| Formula | Space group | Functional | Calculated band gap with SOC [eV] |
|---|---|---|---|
| Pd<sub>5</sub>Bi<sub>2</sub>Sb<sub>2</sub> | C2/m, #12 | HSE06 | 0.00 |
| LiY2Os | Fm-3m | r²SCAN | 0.00 |
| Pd<sub>5</sub>SnSi | P4/mmm, #123 | HSE06 | 0.00 |
| Zr5As2Te4 | R-3m | HSE06 | 0.00 |
| Ag3BiF8 | P2 | r²SCAN | 0.00 |
| Sr<sub>2</sub>MgPuO<sub>6</sub> | P2<sub>1</sub>/c, #14 | HSE06 | 3.53 |
| La<sub>2</sub>Ni<sub>3</sub>PdSb<sub>4</sub> | P-4m2, #115 | HSE06 | 0.00 |
| GdY2Rh2PdTl3 | Amm2 | r²SCAN | 0.00 |
| CaAg<sub>2</sub>Au<sub>10</sub> | Fmmm, #69 | r²SCAN | 0.00 |
| La<sub>3</sub>IrSe<sub>2</sub> | Fddd, #70 | r²SCAN+rVV10 | 0.00 |
| Y3PtSe2 | Fddd | r²SCAN | 0.00 |
| Ag4SnP10 | R3m | HSE06 | 0.00 |
| Hf3Zr | Pmm2 | r²SCAN | 0.00 |
| MgScTa2N4 | P2/m | r²SCAN | 0.00 |
| Hf2FeCo2 | Immm | r²SCAN | 0.00 |
| La<sub>4</sub>GeSb<sub>2</sub>Se | P2/m, #10 | HSE06 | 0.00 |
| Pd2CuAu | P4/mmm | r²SCAN | 0.00 |
| Zr<sub>2</sub>Ni<sub>2</sub>SnSb | I-42d, #122 | HSE06 | 0.00 |